r²SCAN predicts that S substituting for Ni at the Σ9 (221)[1-10] symmetric tilt grain boundary in CsCl-type NiAl (most stable site, one solute atom per 0.74 nm²) has a nearest Ni neighbor distance of the S solute of 2.27 Å, a nearest Al neighbor distance of the S solute of 2.39 Å and a Voronoi volume V_V of solute S of 13.5 Å³.

rev-vdW-DF2//r2SCAN+rVV10 predicts that tricarbonyl(trimethylenemethane)ruthenium adsorbed on a full inhibitor layer of butylphosphonic acid (bound by BuPO3H2 + OH* → PC4H10O3* + H2O; 3.4 per nm²) on a-SiO2 with an OH site density of 4.1 sites/nm² (1.45 nm² supercell) (remark: not checked against measurements; one patch of a glass that a learned potential made; the slab has a lower form) has a molecular adsorption energy (negative if bound) of -0.65 eV.